{"compound": "LaBiFe2O6", "space_group": "R32", "system": "no spin", "method": "WC", "remark": "doubtful: it includes the strain energy of another functional's geometry", "energy relative to the ferromagnetic start [meV per Fe atom]": 424.5}
{"compound": "BaCaFe2O6", "space_group": "P4/mmm, #123", "system": "spin polarisation off", "method": "SCAN", "remark": "doubtful: it includes the strain energy of another functional's geometry", "energy relative to the ferromagnetic start [meV per Fe atom]": 1497}
{"compound": "ZrFe6Ge6", "space_group": "P6/mmm", "system": "no spin", "method": "DFT-PBE", "energy relative to the ferromagnetic start [meV per Fe atom]": 188.4}
{"compound": "Fe3AlH", "space_group": "Pm-3m", "system": "no spin", "method": "PW91", "remark": "doubtful: it includes the strain energy of another functional's geometry", "energy relative to the ferromagnetic start [meV per Fe atom]": 303.8}
{"compound": "BaLaFe2O6", "space_group": "Fm-3m, #225", "system": "spin polarisation off", "method": "optB88-vdW", "remark": "doubtful: it includes the strain energy of another functional's geometry", "energy relative to the ferromagnetic start [meV per Fe atom]": 893.6}
{"compound": "ZrFe4Al8", "space_group": "I4/mmm, #139", "system": "spin polarisation off", "method": "LAK", "remark": "doubtful: it includes the strain energy of another functional's geometry", "energy relative to the ferromagnetic start [meV per Fe atom]": 644.3}
{"compound": "SbFeO3", "space_group": "R3c, #161", "system": "spin polarisation off", "method": "PBE+U", "remark": "doubtful: it includes the strain energy of another functional's geometry", "energy relative to the ferromagnetic start [meV per Fe atom]": 1432}
{"compound": "FeNbAs2Cl2", "space_group": "P-6m2, #187", "system": "ferromagnetic (0001) planes stacked antiferromagnetically", "method": "DFT-r2SCAN", "remark": "doubtful: it includes the strain energy of another functional's geometry", "energy relative to the ferromagnetic start [meV per Fe atom]": -9.90}